Computed values

formula; symmetry; system; functional; remark; isotropic ²⁷Al HFCC [MHz]; ²⁷Al anisotropic hyperfine constant b (A∥ = a + 2b) [MHz]
wurtzite aluminum nitride; -; Ca(Al)-Zn(Al) complex, charge +1, spin 3/2, about Cs symmetry, nucleus: Al with 4 N at 1.86 to 1.90 Å, 1.9 Å from the atom with the most spin, mean of 2 alike, the lower in isotropic coupling's size of 2 such; DD-PBE0 on HSE06 geometries; "a state with opposed spins is lower; the ground state is unsure; the isotropic part lacks core polarization"; -9.15; 0.31
α-alumina; No. 167; Zn(Al)-Hᵢ complex, charge -1, spin 1/2, about C3 symmetry, nucleus: Al with 6 O at 1.88 to 1.97 Å and 1 H at 1.95 Å, 1.95 Å from the atom with the most spin; HSE06 hybrid DFT; "this charge is never the stable one; the isotropic part lacks core polarization"; -25.8; 2.50